First-principles data

Q: What does PET-OMAD-S (machine-learned potential) give for Cd5MgS4Se2 (P-3m1)?
A: The bulk modulus is 74 GPa.

Q: What does MACE-MPA-0 (machine-learned potential) give for the molybdenum aluminum boride Mo8Al3B (P422)?
A: The bulk modulus is 274 GPa.

Q: What does DFT-LDA give for BIn3N4 (P-43m)?
A: The bulk modulus is 182 GPa.

Task: estimate the MACE-MPA-0 (machine-learned potential) result for the W-Ir-Co compound W2IrCo (I4/mmm).
Answer: bulk modulus 319 GPa

Task: estimate the HSE06 hybrid DFT result for C4HfSiW2 (P3m1).
Answer: bulk modulus 219 GPa

Q: What does MACE-MPA-0 (machine-learned potential) give for the barium strontium copper oxide BaSr2Cu3O6 (C2/m)?
A: The bulk modulus is 106 GPa.

Q: What does PET-OMat-S (machine-learned potential) give for the yttrium iron zinc carbide Y2FeZnC (P4/mmm)?
A: The bulk modulus is 102 GPa.

Q: What does EAM (force field) give for the Zr-Au-Al compound ZrAu6Al (P4/mmm) (remark: doubtful: it relaxed to a cell whose proportions differ from the given one's by over 8%)?
A: The bulk modulus is 125 GPa.

Q: What does DFT (PBEsol) give for the strontium magnesium oxide SrMg7O8 (P3m1)?
A: The bulk modulus is 107 GPa.

Task: estimate the MACE-MPA-0 (machine-learned potential) result for Zr3Mg2 (R-3m).
Answer: bulk modulus 71 GPa

Task: estimate the r2SCAN meta-GGA result for the Hf-Ta compound HfTa4 (C2/m).
Answer: bulk modulus 174 GPa

Task: estimate the Stillinger-Weber (force field) result for CdZn3S3Se (R3m).
Answer: bulk modulus 82 GPa